Simulation summary

Task: estimate the GLLB-SC result for an isolated sheet of HfZrS2Se2 (Pm) (thickness 1 layer).
Answer: hole mass (harmonic mean over directions) 0.256 m_e

Q: What does PBEsol give for a (100)-oriented slab of CaBi2F8 (ca. 8 Å thick, in the ordered crystal's own setting, outermost F sites occupied by Br)?
A: The mean distance to the nearest neighbour is 2.399 Å, the height between the outermost atoms is 9.900 Å and the distance from a replaced site to the nearest atom of the rest of the film is 2.715 Å.

Task: estimate the PBEsol result for the RbPdF6 (11-20) surface (R-3m) (11.6 Å thick film).
Answer: density of states within about 0.2 eV of the Fermi level 1.521 states/eV per atom

Q: What does LDA give for H_i (q = 0) in Mg5Sc6Al (Cmmm) (36-atom host supercell, chemical potentials taken from the elemental phases) (remark: doubtful: it includes the strain energy of another functional's geometry)?
A: The formation energy is -0.7 eV.

Task: estimate the r²SCAN+D4 result for V_Cd (q = 0) (site 3 of 5) in Cd5Zn3S7Se (P3m1) (cell size N_atoms = 48) (remark: doubtful).
Answer: net spin moment of the cell 0.417 μB and largest spin moment on one atom 0.097 μB

Q: What does r²SCAN0 give for TlCuMnSe2 (I-4m2) (remark: not the ground state)?
A: The calculated widest gap near the Fermi level is 2.244 eV, the calculated gap between filled and empty levels is 2.244 eV and the largest spin moment on one atom is 4.513 μB.

Q: What does PBEsol give for the (100) surface of LaIr2Al2 (P4/nmm) (12.8 Å film)?
A: The calculated band gap is 0.0 eV.

Q: What does HSE06 give for the AgInSn (11-20) surface (R3m) (5.0 Å thick film) (remark: doubtful: it includes the strain energy of another functional's geometry)?
A: The surface energy is 0.4 J/m2.